According to r2SCAN+U, quasi-harmonic to first order, ordered Ba₀.₂₅Sr₂.₇₅Fe₂O₆ (C2/m) has a r2SCAN+U mean linear CTE at 300 K of 11.7 ppm/°C, a r²SCAN+U average coefficient of linear thermal expansion between 300 and 1000 K of 13.0 ppm/°C, a mean Grüneisen coefficient at 300 K using Hubbard-corrected r2SCAN of 1.66 and a product of volumetric thermal expansion coefficient and isothermal bulk modulus at 300 K (r2SCAN+U) of 4.09 MPa/K.